First-principles data

According to SevenNet-0 (machine-learned potential), Y2Sc2Cu4O4Te3Se (I4mm) has an E_f of -1.80 eV per atom.
At the r²SCAN level, MgNbCo2 (P4/mmm) (remark: doubtful: it includes the strain energy of another functional's geometry) shows an E_f of -0.03 eV per atom.
According to rVV10, Zr2TiSe3Te3 (Cm) has an E_f of -0.99 eV per atom.
At the MACE-MPA-0 (machine-learned potential) level, TiRh5Ga4 (P4/mmm) (remark: doubtful: it relaxed to a cell whose proportions differ from the given one's by over 8%) shows an E_f of -0.74 eV per atom.
According to r²SCAN, Mg2V3O8 (C2/m) has an E_f of -2.73 eV per atom.
According to vdW-DF2, La6TiNbBi10 (P-31m) (remark: doubtful: it includes the strain energy of another functional's geometry) has an E_f of -0.59 eV per atom.
At the r²SCAN level, Cs2CaCl2I2 (I4/mmm) shows an E_f of -2.29 eV per atom.
At the r²SCAN+SOC level, ScCuGe (P-62m) (remark: doubtful: it includes the strain energy of another functional's geometry) shows an E_f of -0.72 eV per atom.
According to SevenNet-0 (machine-learned potential), CaYS2 (P6_3/mmc) has an E_f of -2.01 eV per atom.
According to GGA-PBEsol, TlAlPo2 (I4/mcm) has an E_f of -0.23 eV per atom.
According to HSE, Ti6V6CrCu2 (Fmmm) has an E_f of 0.08 eV per atom.
According to DFT-LDA, ScTaO4 (I41/a) (remark: doubtful: it includes the strain energy of another functional's geometry) has an E_f of -3.53 eV per atom.